Q: What does r2SCAN give for Rh$_2$FeTi$_3$ (space group P4/mmm, no. 123) (remark: doubtful: the cells may be in different spin or electronic states, so their differences needn't come from the stated change; without LO-TO splitting)?
A: The highest zone-center phonon frequency is 315 cm-1.

Q: What does rVV10 give for HgCPN (space group P21/m)?
A: The formation energy is 0.27 eV/atom.

Q: What does r2SCAN give for YBO2S (space group Cmc21)?
A: The highest zone-centre vibration of the computed cell is 1506 cm⁻¹.

Task: estimate the PET-OMat-S (machine-learned potential) result for MgZn2S3 (space group P3m1) (+1% biaxial strain in the (0001) plane, other dimensions held).
Answer: energy relative to the unstrained cell 1.965 meV/atom and mean in-plane stress, positive in tension 1.451 GPa